| formula | space group | theory | result | lab value |
|---|---|---|---|---|
| LaRuAl4Si2 (lanthanum ruthenium aluminum silicide) | P4/mmm | r2SCAN | density 4.60 g/cm3; energy above the convex hull of competing phases 5 meV/atom; E_coh 4.82 eV atom⁻¹; N(EF) 0.35 per eV per atom | - |
| NbCoCuIn intermetallic | F-43m | r2SCAN | density 9.25 g/cm3; energy above the convex hull of competing phases 90 meV/atom; E_coh 4.37 eV atom⁻¹; N(EF) 0.16 per eV per atom | - |
| Cs2GaPaSe5 | C2/m | r²SCAN+rVV10 | density 5.09 g/cm3; energy above the convex hull of competing phases 88 meV/atom; E_coh 4.12 eV atom⁻¹ | - |
| Pt | P63/mmc | r2SCAN | density 21.12 g/cm3; energy above the convex hull of competing phases 35 meV/atom; E_coh 5.65 eV atom⁻¹; N(EF) 1.73 per eV per atom | Pt (Fm-3m): cohesive energy = 565.7 kJ/mol (heat of sublimation); Pt (native platinum, Fm-3m): density = 21.45 g/cm³ |
| Rb2LaPd5As2 (rubidium lanthanum palladium arsenide) | Cmcm | r2SCAN | density 7.01 g/cm3; energy above the convex hull of competing phases -20 meV/atom; E_coh 3.85 eV atom⁻¹; N(EF) 0.23 per eV per atom | - |
| La2CuN2 (lanthanum copper nitride) | I4/mmm | r2SCAN | density 7.06 g/cm3; energy above the convex hull of competing phases 57 meV/atom; E_coh 5.43 eV atom⁻¹; N(EF) 0.30 per eV per atom | - |
| ThLaCN | P4/nmm | r2SCAN | density 8.70 g/cm3; energy above the convex hull of competing phases 64 meV/atom; E_coh 6.53 eV atom⁻¹; N(EF) 0.20 per eV per atom | - |
| AuP5O13 | Cc | r²SCAN+rVV10 | density 3.82 g/cm3; E_coh 5.06 eV atom⁻¹ | - |
| K2MgAu9 intermetallic | Pmmm | r2SCAN | density 12.07 g/cm3; energy above the convex hull of competing phases 11 meV/atom; E_coh 3.17 eV atom⁻¹; N(EF) 0.20 per eV per atom | - |
| SrCaO4H2 | P-1 | r2SCAN | density 3.21 g/cm3; E_coh 4.51 eV atom⁻¹ | - |
| YInS2 | P63/mmc | r²SCAN+rVV10 | density 4.41 g/cm3; energy above the convex hull of competing phases 64 meV/atom; E_coh 4.92 eV atom⁻¹ | - |
| VW4MnZn6Al12 | Pm | vdW-DF-cx | density 7.48 g/cm3; energy above the convex hull of competing phases 19 meV/atom; N(EF) 0.23 per eV per atom | - |
| Sc2GaO (scandium gallium oxide) | P63/mmc | r2SCAN | density 4.76 g/cm3; E_coh 5.30 eV atom⁻¹; N(EF) 0.341 per eV per atom | - |
| BaSc2OsGe (barium scandium osmium germanide) | P4/nmm | r2SCAN | density 6.71 g/cm3; E_coh 5.10 eV atom⁻¹; N(EF) 0.057 per eV per atom | - |
| Ni7PtGa16S32 (nickel platinum gallium sulfide) | Cm | r²SCAN+rVV10 | density 4.20 g/cm3; energy above the convex hull of competing phases 30 meV/atom; E_coh 4.06 eV atom⁻¹ | - |
| Na15W4O20 | P-1 | r²SCAN+U | density 4.83 g/cm3 | - |
| Ir9Si5 | P-3m1 | r2SCAN | density 15.30 g/cm3; energy above the convex hull of competing phases 18 meV/atom; E_coh 6.84 eV atom⁻¹; N(EF) 0.64 per eV per atom | - |
| CuSb | P-3m1 | r2SCAN | density 6.99 g/cm3; energy above the convex hull of competing phases 241 meV/atom; E_coh 2.98 eV atom⁻¹; N(EF) 0.46 per eV per atom | - |
| Tl4In3AlS8 (thallium indium aluminum sulfide) | Cc | r²SCAN+rVV10 | density 5.60 g/cm3 | - |
| HgCu2SiSe3S | Cm | r2SCAN | density 5.99 g/cm3; energy above the convex hull of competing phases 11 meV/atom; E_coh 3.32 eV atom⁻¹ | - |
| TaNi12Ge3 | P4/mmm | r2SCAN | density 10.14 g/cm3; energy above the convex hull of competing phases 23 meV/atom; E_coh 4.96 eV atom⁻¹; N(EF) 0.39 per eV per atom | - |
| Ta7Ga2 | I4/mmm | r2SCAN | density 14.76 g/cm3; energy above the convex hull of competing phases 191 meV/atom; E_coh 6.84 eV atom⁻¹; N(EF) 0.95 per eV per atom | - |
| MgHfAs2 (magnesium hafnium arsenide) | Fd-3m | r2SCAN | density 7.17 g/cm3; E_coh 4.40 eV atom⁻¹; N(EF) 0.057 per eV per atom | - |
| Co4Ni5Ga intermetallic | Cmmm | r2SCAN | density 9.16 g/cm3; E_coh 4.60 eV atom⁻¹; N(EF) 0.659 per eV per atom | - |